DFT results

Within r²SCAN, TaK₃O₄ (space group I4̄2m, tetragonal) is found to have a mh (∥ ab) of 20 m_e and a hole mass parallel to the c-axis of 6.0 m_e. ReGdH₉ (space group P6₃/mmc, hexagonal) was studied in r²SCAN, where its magnitude of CQ(Re) equals 97.2 MHz and its highest nuclear quadrupole resonance frequency of rhenium equals 27.7 MHz. Within r²SCAN, GaLa₃O₆ (space group Cmc2₁, orthorhombic) is found to have a DOS effective mass md* of the conduction band of 0.68 m_e, an effective density of states in the conduction band at 300 K of 1.4e+19 per cm³, an energy separation to the next conduction band of 0.55 eV, an effective mass of a hole (m*h) of 4.7 m_e, a mdh* of 8.0 m_e and an effective density of states in the valence band at 300 K of 5.7e+20 per cm³. Within r²SCAN shifted to the HSE06 gap, NaSrB5O9 (space group P21/c) is found to have a refractive index at 589 nm normal to the ab plane of 1.55, an index of refraction along b at a wavelength of 589 nm of 1.60 and a real part of the refractive index for E ∥ a at 589 nm of 1.60. C5H16Cl2MgO9P2 (space group P-1) was studied in r²SCAN+rVV10, where its elastic modulus c11 equals 34.6 GPa, its elastic modulus c12 equals 10.9 GPa, its elastic modulus c13 equals 8.3 GPa, its elastic modulus c22 equals 39.2 GPa, its elastic modulus c23 equals 12.4 GPa and its elastic modulus c33 equals 19.4 GPa. NaLiNpBr6 (space group P-31c) was studied in r²SCAN+U, where its volume equals 31.1 Å³ per atom. C₅H₁₂N₈O₈ (space group I4̄, tetragonal) was studied in r²SCAN+rVV10, where its average partial charge on carbon by Bader partitioning equals 0.28 e, its average partial charge on hydrogen by Bader partitioning equals 0.24 e, its average partial charge on oxygen by Bader partitioning equals -0.53 e and its average partial charge on nitrogen by Bader partitioning equals -0.01 e. SnScF₅ (space group Immm, orthorhombic) was studied in r²SCAN + SOC, where its energy separation of the spin-split valence bands equals 0.00 meV, its α (VB spin splitting) equals 0.00 eV Å, its conduction band spin-splitting energy equals 0.00 meV and its SOC-induced spin-splitting parameter α (conduction band) equals 0.00 eV Å.